formula, symmetry, system, method, remark, result
zinc blende SiGe, -, "oxygen interstitial neighboring a hydrogen interstitial (O_{i}–H_{i}), an ordered alloy, charge -1, Cs symmetry", HSE06 at r2SCAN's lattice, -, length of the H–Si bond at the defect center in a supercell of 64 lattice sites with single-k-point sampling 1.607 Å; length of the O–Si bond at the defect center in a supercell of 64 lattice sites with single-k-point sampling 1.635 Å
quartz (SiO2), P3_221, "hydrogen interstitial neighboring sulfur incorporated on the oxygen sublattice (H_{i}–S_{O}), charge -1, C1 symmetry", r2SCAN, -, H–Si bond length at the defect 1.482 Å; total spin moment m_spin 0 μB
cubic C, Fd-3m, "hydrogen interstitial neighboring a substitutional silicon dopant (H_{i}–Si_{C}), charge -1, C3v symmetry", r2SCAN, -, H–Si bond length at the defect 1.389 Å; total spin moment m_spin 0 μB
diamond cubic Si, -, "hydrogen interstitial neighboring a substitutional gold dopant (H_{i}–Au_{Si}), charge 0, Cs symmetry", r2SCAN, the ground state's spin is unsure, length of the H–Si bond at the defect center in a supercell of 64 lattice sites with single-k-point sampling 1.676 Å; total spin moment m_spin 2 μB
4H-SiC, -, "hydrogen interstitial neighboring oxygen incorporated on the carbon sublattice (H_{i}–O_{C}), 4H polytype, charge +1, C1 symmetry", RPBE at r2SCAN's lattice, the structure may be metastable in r2SCAN, d_min(H–Si) at the defect 1.525 Å; average O–Si bond length over 2 bonds to the defect O 1.778 Å
wurtzite GaN, P63mc, "Si on Ga's site next to interstitial H, charge 0, Cs symmetry", HSE06 at r2SCAN's lattice, -, H–Si bond length at the defect 1.593 Å
beta-Si3N4, -, "hydrogen interstitial neighboring a vacant nitrogen site (H_{i}–Va_{N}), charge -2, Cs symmetry", HSE06 at r2SCAN's lattice, -, H–Si bond length at the defect 1.538 Å
HfSiO4, I41/amd, "P on Si's site next to interstitial H, charge -2, C1 symmetry", r2SCAN, the structure may be metastable in r2SCAN, d_min(H–Si) at the defect 1.558 Å; average P–O bond length over 3 bonds to the defect P 1.580 Å; total spin moment m_spin 0 μB